CsNa2Bi (space group #164) by HSE06 → volume 40.0 Å³ per atom
Pd8CuIn2(100) slab (space group #12), 6.7 Å film by SevenNet-l3i5 (machine-learned potential) → surface energy 1.23 J m⁻²
MoMnF5 (space group #15) by vdW-DF-C09 → highest spin magnetic moment among all atomic sites 4.535 μB
ZnIn2S4 (space group #111) by v2-sregTM → harmonic mean of the directional hole effective masses 0.472 m₀
Au4In3Sn3Sb2 (space group #8) by HSE06 → density of electronic states g(E) within roughly 0.4 eV on either side of the Fermi level 0.341 states/eV per atom
HfNiGe (space group P63mc), (10-10) surface, 10.5 Å film by r2SCAN → vacuum work function 4.92 eV
ordered Cd0.25Zn0.75S0.75Te0.25 (space group #8), point defect Te_i^{×}, 32-atom cell by DSH → computed widest DOS gap near the Fermi level E_F 1.695 eV, computed E_LUMO − E_HOMO 1.695 eV
Sc5In2Al(100) slab (space group #139), 4.5 Å film by LDA → density of electronic states g(E) within roughly 0.2 eV on either side of the Fermi level 1.372 states/eV per atom